Calculated properties

With HISS, we obtain for the Si DB (back-bond neighbors: 1 Ge, 1 O, 1 Si) near the SiO₂/strained Si₀.₅Ge₀.₅(001) interface (in-plane lattice constant of Si) (0.7 Å into the Si0.5Ge0.5 from interface 2, total charge 0, reaction: Si• + HF → Si-F + H) (remark: one path at one site in one model; the released atom ends up bonded, not free; an end point may not be fully relaxed; more than one step, with one saddle converged; not checked against measurements) an energy of the transition state relative to the neutral dangling bond alone and HF in the gas of 0.79 eV.